Computed values

ZrTiCu2Si4 in P4mm, neutral Si interstitial, 32-atom cell by HSE12s → electronic density of states near the Fermi level (within about 0.4 eV) 0.178 states/eV per atom
PbO2 in Pnma by TM (remark: doubtful: the average over energy may be far from the value at the Fermi level itself, and can even change the other way) → electronic density of states near the Fermi level (within about 0.4 eV) 0.569 states/eV per atom
hexagonal Sc4P3Te in P63/mmc, N substituting for P (NP) (site 1 of 2), site fraction 1/18 by HSE06 → electronic density of states near the Fermi level (within about 0.4 eV) 0.209 states/eV per atom
triclinic BaAg10Zn2 in P-1 by PBEsol → electronic density of states near the Fermi level (within about 0.4 eV) 0.328 states/eV per atom
trigonal Pd2Si in P31m, Ga substituting for Pd (GaPd) (11-fold site), site fraction 1/18 by r2SCAN → electronic density of states near the Fermi level (within about 0.4 eV) 0.183 states/eV per atom
orthorhombic Ag4Zn2Al in Cmmm, neutral vacancy on the Ag sublattice (VAg) (10-fold site), 28 atoms per supercell by r2SCAN (remark: doubtful) → electronic density of states near the Fermi level (within about 0.4 eV) 0.282 states/eV per atom
rhombohedral La4Zn3Ga in R-3m, Y substituting for La (YLa) (next to 1 Ga and 7 Zn), site fraction 1/16 by HSE12s → electronic density of states near the Fermi level (within about 0.4 eV) 0.808 states/eV per atom
cubic Ni3In in Pm-3m, Bi substituting for In (BiIn), site fraction 1/8 by r2SCAN → electronic density of states near the Fermi level (within about 0.4 eV) 0.723 states/eV per atom, degree of spin polarisation around EF -47.03 %, total magnetization of the cell 6.422 μ_B, largest on-site spin moment 0.353 μ_B
tetragonal Ba2Mg4Sn3Bi in P-4m2, neutral vacancy on the Sn sublattice (VSn) (5-fold site), 30 atoms per supercell by r2SCAN (remark: doubtful) → electronic density of states near the Fermi level (within about 0.4 eV) 0.276 states/eV per atom
half-Heusler HfRuSb, neutral vacancy on the Hf sublattice (VHf), 24 atoms per supercell by PBEsol+SOC → electronic density of states near the Fermi level (within about 0.4 eV) 0.839 states/eV per atom
TaNbMo12 in R-3 by r2SCAN → electronic density of states near the Fermi level (within about 0.4 eV) 0.519 states/eV per atom, enthalpy of mixing ΔH_mix from the R-3 end members NbMo6 and TaMo6 -0.221 meV per atom
tetragonal Hf3Te2 in I4/mmm, vanadium substituting for Hf (10-fold site), site fraction 1/15 by HSEsol → electronic density of states near the Fermi level (within about 0.4 eV) 0.365 states/eV per atom
cubic YbCu4Cd in F-43m by r2SCAN (remark: doubtful: the average over energy may be far from the value at the Fermi level itself, and can even change the other way) → electronic density of states near the Fermi level (within about 0.4 eV) 1.888 states/eV per atom
trigonal Hf2Ta2SSe7 in P3m1, neutral vacancy on the Se sublattice (VSe) (site 4 of 7), 36 atoms per supercell by HSE06+D3(BJ) (remark: doubtful: the cell's symmetry or starting geometry may have kept it from a lower structure) → electronic density of states near the Fermi level (within about 0.4 eV) 0.420 states/eV per atom
orthorhombic RbFe2Te3 in Cmcm, neutral antisite Te on the Fe sublattice (TeFe), 24 atoms per supercell by PBEsol → electronic density of states near the Fermi level (within about 0.4 eV) 0.670 states/eV per atom, degree of spin polarisation around EF -8.72 %, total magnetization of the cell 2.292 μ_B, largest on-site spin moment 2.570 μ_B
cubic Hf3Zn3N in Fd-3m, Pb substituting for Hf (PbHf), site fraction 1/12 by HSE06 → electronic density of states near the Fermi level (within about 0.4 eV) 0.450 states/eV per atom
rhombohedral MoPd3Se8 in R-3 by r2SCAN (remark: doubtful: a missing or small moment may come from starting with too little spin, or none) → electronic density of states near the Fermi level (within about 0.4 eV) 0.583 states/eV per atom, enthalpy of mixing ΔH_mix from the Pa-3 end members PdSe2 and MoSe2 -11.36 meV per atom
tetragonal Zr2PdGe2 in P4/mbm, neutral antisite Ge on the Pd sublattice (GePd), 30 atoms per supercell by HSE06 → electronic density of states near the Fermi level (within about 0.4 eV) 0.330 states/eV per atom
monoclinic Sn4S5SeTe2 in Pm by HSEsol → electronic density of states near the Fermi level (within about 0.4 eV) 0.149 states/eV per atom
cubic Sc4Ir7Ge6 in Im-3m by r2SCAN+SOC → electronic density of states near the Fermi level (within about 0.4 eV) 0.391 states/eV per atom
rhombohedral Ti3Rh4Au in R-3m, neutral vacancy on the Rh sublattice (VRh) (14-fold site), 32 atoms per supercell by r2SCAN → electronic density of states near the Fermi level (within about 0.4 eV) 0.605 states/eV per atom
tetragonal MgLaSn2 in I-42m, Zn substituting for Mg (ZnMg), site fraction 1/8 by HSE06 → electronic density of states near the Fermi level (within about 0.4 eV) 0.231 states/eV per atom
rhombohedral MgPt2Zn2Ga2 in R-3m by optB88-vdW → electronic density of states near the Fermi level (within about 0.4 eV) 0.274 states/eV per atom
B2 RuSi, Pb substituting for Ru (PbRu), x_Pb = 25% by LDA → electronic density of states near the Fermi level (within about 0.4 eV) 0.433 states/eV per atom
trigonal NbW3Mo2C3 in P3m1 by r2SCAN+rVV10 → electronic density of states near the Fermi level (within about 0.4 eV) 0.417 states/eV per atom
trigonal SrFeCr2O8 in P-3m1, neutral H in an interstitial position (H_i), 36 atoms per supercell by r2SCAN → electronic density of states near the Fermi level (within about 0.4 eV) 0.259 states/eV per atom, degree of spin polarisation around EF -77.76 %, total magnetization of the cell 13 μ_B, largest on-site spin moment 3.782 μ_B
Zr2Ni2GeSb in Fdd2 by r2SCAN → electronic density of states near the Fermi level (within about 0.4 eV) 0.390 states/eV per atom
Sr3Al2SnO9 in P-3m1, neutral H interstitial, 45-atom cell by PBEsol → electronic density of states near the Fermi level (within about 0.4 eV) 0.517 states/eV per atom
Sc5BiSb3Te in Cmcm by r2SCAN → electronic density of states near the Fermi level (within about 0.4 eV) 0.308 states/eV per atom, enthalpy of mixing ΔH_mix from the I4/mmm end members Sc5Bi4Te and Sc5Sb4Te 1.266 meV per atom
LaInAl in Pnma, Tl substituting for In, 25% Tl by LDA → electronic density of states near the Fermi level (within about 0.4 eV) 0.695 states/eV per atom
D03 Cu3Al, Mg substituting for Cu (MgCu) (next to 4 Al and 4 Cu), site fraction 1/24 by HSE06 → electronic density of states near the Fermi level (within about 0.4 eV) 0.232 states/eV per atom
tetragonal RuCu3S4 in I-42m by LDA → electronic density of states near the Fermi level (within about 0.4 eV) 0.480 states/eV per atom